{"formula": "Cd1 Cl1 Cs1 I2", "sg": "No. 47", "case": "ε_biax = +1% in the (010) plane, all other strains zero", "xc": "PBE", "calculated direct band gap [eV]": 1.793}
{"formula": "Pt1 S5 Se1 Sn2", "sg": "No. 156", "case": "ε = +1% along [0001], all other strain components zero", "xc": "HSE06@PBE", "calculated direct band gap [eV]": 2.005}